Simulation summary

Task: estimate the optB86b-vdW result for tetragonal TiCoNiAl [P4222] (remark: doubtful: it includes the strain energy of another functional's geometry).
Answer: energy difference ΔE with respect to the F-43m ordered configuration 78.48 meV/atom

Task: estimate the OFR2 result for tetragonal Sc6AlGaO [P4/nmm] (remark: doubtful: it includes the strain energy of another functional's geometry).
Answer: energy difference ΔE with respect to the F-43m ordered configuration -0.209 meV/atom

Q: What does RPA@r2SCAN give for tetragonal NaCaIrH6 [P42/mmc]?
A: The energy difference ΔE with respect to the F-43m ordered configuration is 5.575 meV/atom.

Q: What does SCAN give for NaSrHfNbO6 [P4/nmm] (remark: doubtful: it includes the strain energy of another functional's geometry)?
A: The energy difference ΔE with respect to the F-43m ordered configuration is 19.58 meV/atom.

Q: What does HSE06 give for tetragonal MgScRhPt [P-42m] (remark: doubtful: it includes the strain energy of another functional's geometry)?
A: The energy difference ΔE with respect to the F-43m ordered configuration is -5.641 meV/atom.

Task: estimate the rev-vdW-DF2 result for tetragonal LiMgPdSn [P4222] (remark: doubtful: it includes the strain energy of another functional's geometry).
Answer: energy difference ΔE with respect to the F-43m ordered configuration 52.12 meV/atom

Q: What does mBEEF give for tetragonal LiScPdGe [P4222] (remark: doubtful: it includes the strain energy of another functional's geometry)?
A: The energy difference ΔE with respect to the F-43m ordered configuration is 309.9 meV/atom.

Task: estimate the PET-OMAD-S (machine-learned potential) result for tetragonal IrRhZnAl [P42/mmc].
Answer: energy difference ΔE with respect to the F-43m ordered configuration 10.52 meV/atom

Task: estimate the PBEsol result for tetragonal KLiSeO4 [I-4m2] (remark: doubtful: a missing or small moment may come from starting with too little spin, or none).
Answer: energy difference ΔE with respect to the F-43m ordered configuration 652.0 meV/atom

Q: What does MACE-MPA-0 (machine-learned potential) give for TaCoGe [P42/mmc]?
A: The energy difference ΔE with respect to the F-43m ordered configuration is 223.2 meV/atom.

Task: estimate the r2SCAN0 result for MgZnC [P-43m] (remark: doubtful: it includes the strain energy of another functional's geometry).
Answer: energy difference ΔE with respect to the F-43m ordered configuration 60.92 meV/atom

Q: What does PET-OMat-S (machine-learned potential) give for tetragonal LiZrCoPb [P4/nmm]?
A: The energy difference ΔE with respect to the F-43m ordered configuration is 117.2 meV/atom.